Simulation summary

silver tetrathioarsenate (Pmn2<sub>1</sub>)
functional: DFT-HSE06
theoretical highest occupied to lowest unoccupied eigenvalue gap: 1.650 eV

MgLi<sub>3</sub> (Pm-3m), Pb<sub>Li</sub>, 1 in 24
functional: N12
density of states N(E) averaged over approximately E<sub>F</sub> ± 0.4 eV: 0.447 states/eV per atom

orthorhombic BaZnTe2O7 (#40)
functional: DFT-HSE06
theoretical largest E<sub>g</sub> near the Fermi energy: 3.472 eV
theoretical highest occupied to lowest unoccupied eigenvalue gap: 3.472 eV

TiCoCu<sub>2</sub> (P4/mmm)
functional: MACE-MPA-0 (machine-learned potential)
remark: doubtful: the cell and its end members may not have kept one structure
mixing energy relative to TiCu<sub>3</sub> and TiCo<sub>3</sub> in the Pm-3m structure: -88.36 meV/atom

Ga<sub>6</sub>As<sub>5</sub>Sb (Pm), Vac<sub>Ga</sub><sup>0</sup> (site 6 of 6), 48-atom cell, from the pure elements
functional: r2SCAN+D3(BJ)-ATM
remark: doubtful
formation enthalpy: 3.10 eV

Pd2Ni2Zn3 (R-3m), (10-11) surface, 10.5 Å film
functional: TM
density of states N(E) averaged over approximately E<sub>F</sub> ± 0.2 eV: 0.505 states/eV per atom

antiperovskite Sr3NSb (Pm-3m)
functional: SCAN
average volume per atom: 27.9 Å³/atom

niobium digermanide (P3<sub>2</sub>12), Mo<sub>Nb</sub>, 1 in 9
functional: HISS
density of states N(E) averaged over approximately E<sub>F</sub> ± 0.4 eV: 0.252 states/eV per atom

MgCd<sub>2</sub>S<sub>3</sub> (P-3m1), (10-10) facet, 6.5 Å film
functional: PET-MAD-S 1.6+D3(BJ) (machine-learned potential)
E<sub>surf</sub>: 1.20 J m⁻²

Fe<sub>2</sub>NiAs (I4/mmm)
functional: DFT-PBEsol
total magnetic moment per atom: 1.28 μB/atom

YWN<sub>3</sub> (C2/c), (001) facet, 11.6 Å film
functional: HSEsol
ionization potential (IP): 6.28 eV

K2RuCl4Br2 (I4/mmm, #139), (1 0 1) facet, 11.4 Å film
functional: TM
work function: 5.62 eV

HoH<sub>2</sub>O<sub>2</sub>Cl (P2<sub>1</sub>/m), (010) facet, 5.4 Å film
functional: DFT-PBEsol
distance between the top and bottom atomic planes of the slab: 6.102 Å
shortest interatomic distance: 0.970 Å

PbCdSn<sub>2</sub>Te<sub>4</sub> (P2/m), Vac<sub>Cd</sub><sup>0</sup>, 32-atom cell, from the pure elements
functional: r2SCAN+rVV10+SOC
remark: doubtful: it includes the strain energy of another functional's geometry
formation enthalpy: 1.06 eV

Si<sub>8</sub>C<sub>7</sub>Ge (Pmm2), Vac<sub>Si</sub><sup>0</sup> (site 3 of 6), 64-atom cell, from the pure elements
functional: DFT-r2SCAN
formation enthalpy: 5.56 eV

LaPtSb (P6<sub>3</sub>mc), La<sub>i</sub><sup>0</sup>, 24-atom cell, from the pure elements
functional: DFT-r2SCAN
formation enthalpy: 2.14 eV

Ti<sub>2</sub>Pd<sub>9</sub>Ge (P4/mmm)
functional: DFT-r2SCAN
a: 3.891 Å
unit-cell parameter c: 11.70 Å

Ca<sub>4</sub>MgTeS<sub>4</sub> (Immm)
functional: DFT-PBEsol
remark: doubtful
m<sub>e</sub>*: 0.39 m₀

Zr<sub>4</sub>Ni<sub>4</sub>LiAg (P4/m)
functional: SevenNet-l3i5 (machine-learned potential)
arithmetic mean of the Voigt and Reuss shear moduli: 35.09 GPa
E<sub>VRH</sub>: 96.07 GPa
highest Γ-point phonon frequency of the simulation cell: 334.6 cm⁻¹
mixing energy relative to Zr<sub>2</sub>Ni<sub>2</sub>Ag and Zr<sub>2</sub>Ni<sub>2</sub>Li in the P4/mbm structure: -6.364 meV/atom
polycrystalline Poisson's ratio ν (Hill average): 0.369
longitudinal wave velocity of the polycrystalline aggregate: 4.871 km/s

Si<sub>3</sub>C<sub>2</sub>Ge (P2), Bi<sub>Ge</sub>, 1 in 4
functional: DFT-r2SCAN
a: 4.767 Å
b-axis length: 4.815 Å
unit-cell parameter c: 7.555 Å
mean distance between the dopant and its 4 nearest neighbours: 2.487 Å
relative change in mean atomic volume: 2.841 %

NbW<sub>3</sub>Mo<sub>8</sub> (Cmmm), vanadium substitutional on molybdenum (next to 6 Mo and 2 Nb), 12.5% V
functional: DFT-PBEsol
density of states N(E) averaged over approximately E<sub>F</sub> ± 0.4 eV: 0.541 states/eV per atom

WMo<sub>2</sub>Cr (P4/mmm)
functional: DFT-PBEsol
remark: without LO-TO splitting
ω<sub>max</sub>(Γ): 262 cm⁻¹

LaGa3Al (I4mm)
functional: DFT-PBEsol
minimum optical phonon frequency ω<sub>min</sub> at the Γ point (imaginary modes negative): 60.03 cm⁻¹

LiCuAg<sub>2</sub>Cl<sub>4</sub> (I-42m)
functional: PBEsol+U
m<sub>e</sub>*: 0.36 m₀